At the transition-state theory with Eckart tunneling on PW6B95-D3(BJ)//ωB97X-D3(BJ) level, the gas-phase reaction MoF$_{6}$ + PH$_{3}$ → Mo(PH$_{2}$)F$_{5}$ + HF (remark: the same calculation in ωB97M-V missed its lab check on rates) shows a base-10 logarithm of the limiting high-pressure rate constant k$_{∞}$ in cm³ molecule⁻¹ s⁻¹ at 100 °C of -30.3, a base-10 logarithm of the limiting high-pressure rate constant k$_{∞}$ in cm³ molecule⁻¹ s⁻¹ at 200 °C of -26.7, a base-10 logarithm of the limiting high-pressure rate constant k$_{∞}$ in cm³ molecule⁻¹ s⁻¹ at 300 °C of -24.3 and a base-10 logarithm of the limiting high-pressure rate constant k$_{∞}$ in cm³ molecule⁻¹ s⁻¹ at 400 °C of -22.5.

At the rev-vdW-DF2 level, atomic chlorine incorporated interstitially just below the Si-terminated (10$\bar{1}$2) facet of TaSi$_{2}$ (1.0 Cl atoms/nm², lowest-energy site 2.15–4.3 Å below the surface) (remark: metastable, as a structure with a displaced host atom lies over 1 eV lower) shows a vibrational wavenumber of Cl in the frozen host (lowest of its three modes) of 240 cm⁻¹, a middle of the three vibrational frequencies of Cl (host atoms fixed) of 299 cm⁻¹ and a largest of the three chlorine vibration frequencies in the rigid-lattice approximation of 466 cm⁻¹.

According to ωB97M-V/C-PCM//B3LYP-D4, cleavage of the indium-nitrogen (In-N) bond of the InN model cluster In(OH)$_{2}$(H$_{2}$O)-NHIn(OH)$_{2}$(H$_{2}$O) by H$_{2}$O$_{2}$ in water, the O-O bond of H$_{2}$O$_{2}$ remaining whole (microsolvated by 3 extra waters, 1 mol/L etchant, metal binds the entering ligand first) (remark: this method missed its lab check; the change with temperature is unreliable; the metal has fewer neighbors than in many solids, so may react far more easily than its film; the metal may hold too few waters; ωB97M-V's barriers on metals are below measured ones; forms with a further bridge, which can be much lower, were left out) has a lg(k/s⁻¹) per bond from Eyring theory at 80 °C and c(etchant) = 1 mol/L of 4.0.

According to binary-encounter-Bethe (BEB) theory on G0W0 levels//ωB97X-D3(BJ), gaseous ReO2F (name: fluorodioxorhenium) (remark: not checked against measurements) has an electron-impact total ionization cross section (TICS) at 12 eV of 0.227 Å², an electron-impact total ionization cross section (TICS) at 15 eV of 0.742 Å², an electron-impact total ionization cross section (TICS) at 20 eV of 2.38 Å², an electron-impact total ionization cross section (TICS) at 30 eV of 5.00 Å², an electron-impact total ionization cross section (TICS) at 50 eV of 7.50 Å² and an electron-impact total ionization cross section (TICS) at 70 eV of 8.38 Å².

According to r2SCAN-D4/SMD//B3LYP-D4, Ge–Ge bond rupture on HF$_{2}$⁻ attack in aqueous medium (germanium represented by the cluster Ge(OH)$_{2}$F–GeH$_{3}$) (extra explicit waters: 3, etchant: 1 M, mechanism: associative) (remark: this method missed its lab check; the vibrations don't confirm a saddle) has a ΔG of TS1 for Ge-F bond formation at 25 °C with respect to the separate reactants of 23.9 kJ mol⁻¹.

According to r2SCAN+rVV10, Ca-doped SrTiO$_{3}$ perovskite (4 Ca replacing Sr per 8 f.u.) ((111)-oriented film epitaxially constrained to the SrRuO$_{3}$ lattice, one special quasirandom structure, space group P1) (remark: not checked against measurements) has an O character of the VBM of 0.98 and a fractional contribution of titanium to the conduction band edge of 0.93.

According to rev-vdW-DF2//r2SCAN+rVV10, the ligand transfer F* + SiHCl(CH3)2 → H* + SiFCl(CH3)2, which hands H to a top In atom (originally bonded to 6 F) on InF$_{3}$ (01$\bar{1}$2) (surface area of 1.17 nm² per cell) (remark: not checked against measurements; other bonds change too) has a ΔE$_{rxn}$ (separated reactants → separated products) of -0.32 eV, a reaction energy to the adsorbed products, referenced to the separated reactants, excluding desorption of -1.06 eV and an E$_{des}$(product) of 0.74 eV.

According to DD-RSH-CAM, a substitutional Mo impurity at the Zr site in monoclinic zirconium dioxide (P2$_{1}$/c) has a no-phonon line energy for electron trapping by the defect in charge state +1 of 3.23 eV, a lattice relaxation energy for electron capture by the +1 charge state of 1.16 eV, a ⟨ħω⟩ (e⁻ capture, initial q = +1) of 82 meV, a Huang–Rhys factor S (lower bound, electron capture, q = +1) of 14.2, a classical barrier for nonradiative electron capture in the +1 charge state of 0.92 eV and a peak photon energy emitted if electron capture by the +1 charge state is radiative of 2.07 eV.

According to PBEsol on r2SCAN geometries, Ti diffusion via vacancies in NbAl$_{3}$ (niobium trialuminide) (I4/mmm) (Al sublattice, paired with V_Al, rich limits at the elemental references or the onset of spontaneous vacancy formation, other compounds not considered) (remark: the same calculation in r2SCAN missed its lab check; an upper bound; diffusion in real samples may be far faster) has an activation energy for diffusion including vacancy formation in the niobium-rich limit of 2.78 eV and an activation energy for diffusion including vacancy formation in the aluminum-rich limit of 3.35 eV.

According to optB88-vdW//rev-vdW-DF2, the reaction Hf(CH2)(CH3)Cp2* → Hf(CH3)Cp2* + CH2* on Hf/N-terminated HfN(100) (remark: this method puts whole depositions too far uphill) has a reaction energy for separately adsorbed reactants and products of 0.37 eV.

At the r2SCAN meta-GGA level, an O atom (of a hydroxyl; neighbours Ga at 1.84 Å (which has 4 O), Zn at 2.02 Å (5 O); H at 0.983 Å; 0.98 Å from the defect) at interstitial H (charge +1; as a hydroxyl; nearest metals Ga at 2.4 Å, Zn at 2.5 Å, In at 2.9 Å, Zn at 3.0 Å and Ga at 3.3 Å) in amorphous InGaZnO$_{4}$ generated with a cooling rate of 3 K/ps (remark: not checked against measurements; a learned potential made the glass; without the cell's charged background, about 0.2 eV higher per unit of positive charge; with the core hole its sign may differ) shows an O 1s BE shift (initial state only) vs. mean O BE of the defect-free film of 0.93 eV and an initial-state contribution to the O 1s binding energy shift, referenced to the same atom with no defect present of 1.22 eV.

At the ωB97M-V/SMD//B3LYP-D4 level, the first transition state in the aqueous oxidation of the Si-Si bond of SiH2F-SiH3 (a cluster model of silicon) by H2O2 with NH3 (3 further explicit waters, etchant at 1 mol/L, its parts already together, multistep oxidation; at this point: Si-O forms and 2 H transfers) shows a Wiberg bond order between the central Si and the leaving Si of 0.95, a partial charge on the central Si from IAO population analysis of 0.90 e, a q$_{IAO}$(leaving Si) of 0.33 e and a bond order (Wiberg) of the nascent Si–O bond of 0.29.

According to HSE06 hybrid DFT, the Al-Al pair (Al$_\text{Hf}$–Al$_\text{Hf}$) in monoclinic hafnia (P2$_{1}$/c) (charge -1, spin 1/2, about C1 symmetry, nucleus: Al with 4 O at 1.84 to 1.88 Å, part of the defect, 2.62 Å from the atom with the most spin) (remark: this charge is never the stable one; the isotropic part lacks core polarization) has a smallest-magnitude principal value of the ²⁷Al hyperfine tensor of -12.2 MHz, an aluminum-27 A-tensor principal value ranked second by magnitude of -13.0 MHz and a largest-magnitude principal value of the ²⁷Al hyperfine tensor of -13.4 MHz.

At the DD-r2SCAN level, Ga on Si's site next to interstitial C in 4H-SiC (P63mc) (in its lowest form at each charge) (remark: not checked against measurements) shows a relaxation volume for q = +1, E$_{F}$ at the VBM of 14.8 Å³, a V$_{rel}$ (q = +1, E$_{F}$ = CBM) of 15.3 Å³, a gradient of formation energy against tensile biaxial strain, (001) plane, charge +1, p-type limit (E$_{F}$ at VBM) of -334 meV/%, a strain derivative of the defect formation energy for uniaxial stress along [100] (tensile strain positive), charge state +1, E$_{F}$ at the VBM, minimum over defect orientations of -138 meV/% and a formation energy change per unit tensile strain under [100] uniaxial stress, highest value over orientations, q = +1, E$_{F}$ at the valence band maximum of -130 meV/%.

According to r2SCAN+rVV10, a lone Cl ad-atom directly on TaC(100), with no layer in between (remark: not checked against measurements) has an adatom binding energy relative to the free atom (negative = bound) of -4.040 eV.

According to HSE06 ΔSCF on r2SCAN+rVV10 geometries, a C atom (in CH3; bonded to 3 H, and to Si of the surface) of reacted CH2 (turned into CH3 (with H from the slab, on Si)) on Si(111), with one H on each top Si atom (coverage 0.87 per nm²) (remark: other products may be lower) has a C 1s core ionization energy (relative to the vacuum level of the surface with no adsorbate, calibrated using one experimental peak) of 288.75 eV.

At the r2SCAN+rVV10 with HSE06 band edges level, interstitial Cr in galena (PbS) (Fm-3m) (with the pure elements as reservoirs) (remark: a lower state may be missing; not checked against measurements) shows a formation energy ΔE$_{f}$ with the Fermi level at the center of the bandgap of 1.04 eV and a lowest-formation-energy charge state at midgap of 1 e.

According to ωB97X-D3(BJ), the gas-phase reaction Ta(CH$_{3}$)(NH$_{2}$)$_{2}$Cl$_{2}$ + NH$_{3}$ → Ta(NH$_{2}$)$_{3}$Cl$_{2}$ + CH$_{4}$ has a length of the newly formed Ta–N bond in the first product of 1.99 angstrom, a Mayer bond order (MBO) of the newly formed Ta–N bond in the first product of 1.22, a Hirshfeld atomic charge of tantalum in product 1 of 0.71 e, a new H–C bond length in the second product of 1.10 angstrom and a H-C Mayer BO (bond formed, product 2) of 1.00.

At the r2SCAN+rVV10 level, the reaction Al-O + H2 → Al-H + H-O of one molecule with one Al-O bond in amorphous phase of Zr$_{2}$Al$_{2}$O$_{7}$ (at one 1.86 Å bond picked for a low transition state, with the attacked Al bonded to 5 O, and the leaving O to 2 Al and 2 Zr at angles of 90°, 132° and 140° to the bond, at the transition state) (remark: a learned potential made the glass) shows a distance between the attacked Al and the leaving O of 2.52 angstrom, a distance of the molecule's attacking hydrogen atom from the attacked aluminum atom of 1.79 angstrom, a H(attacking)–H(transferred) distance of 0.81 angstrom and a distance d(O–H) between the leaving and transferred atoms of 1.55 angstrom.

At the HSE06 hybrid DFT level, Si on Hf's site next to a vacancy of O in HfSiO4 (I41/amd) (charge +1, spin 1/2, about Cs symmetry, nucleus: O with 1 Si at 1.59 Å and 1 Hf at 2.00 Å, 3.51 Å from the atom with the most spin, mean of 2 alike) (remark: this charge is never the stable one) shows a net p-electron spin within the atom's projector augmented-wave sphere of 0.006 electrons.

At the DFT-LDA level, P21/c-phase ZrO$_{2}$ with 6.25% of the cation sites taken by Sc and 3.12% of the anion sites taken by Cl (zero pressure, one Zr$_{30}$Sc$_{2}$O$_{62}$Cl$_{2}$ SQS) (remark: not checked against measurements) shows an energy referenced to the polar Pca21 structure of -46.9 meV per formula unit.

At the ωB97M-V//ωB97X-D3(BJ) level, the gas-phase reaction BBr$_{2}$Cl + HCl → BBrCl$_{2}$ + HBr shows a heat of reaction ΔH at 298 K of -12.3 kJ mol⁻¹, a Gibbs free energy of the products relative to the reactants at 100 °C and 1 bar of -12.4 kJ mol⁻¹, a Gibbs free energy of the products relative to the reactants at 200 °C and 1 bar of -12.5 kJ mol⁻¹, a Gibbs free energy of the products relative to the reactants at 300 °C and 1 bar of -12.5 kJ mol⁻¹ and a Gibbs free energy of the products relative to the reactants at 400 °C and 1 bar of -12.5 kJ mol⁻¹.

At the r2SCAN ΔSCF on r2SCAN+rVV10 geometries level, a C atom (bonded to H, 2 C and Co, and to Ir of the surface) of intact adsorbed CoCp2 on bare Ir(111) (coverage 0.98 per nm²) (remark: not checked against measurements; partly dissociated, with a bond stretched by over 18%; may be in another magnetic state) shows a XPS chemical shift of C 1s vs. C bonded to 4 H in CH$_{4}$(g) (adsorbate-free surface work function added) of -1.17 eV, a carbon 1s chemical shift (initial-state part, relative to carbon bonded to 4 H in CH$_{4}$ vapour, after adding the work function of the surface without adsorbates) of 2.98 eV and a final-state (FS) term of the C 1s CLS (ref. C bound to 4 H in CH$_{4}$ gas, adsorbate-free surface WF added) of -4.15 eV.

According to r2SCAN+rVV10, the band of the symmetric C-H stretch of CH3 bonded to N (2 modes per cell) at the reacting site after the step SiMe3(NMe2) → SiMe3* + NMe2* on bare GaAs(110) (in-plane cell area of 1.4 nm²) (remark: the product may have lower forms) has an average length of the bonds undergoing the stretching vibration of 1.102 angstrom and a Cartesian force constant of the bonded pair projected onto the bond axis of 26.9 eV/Å².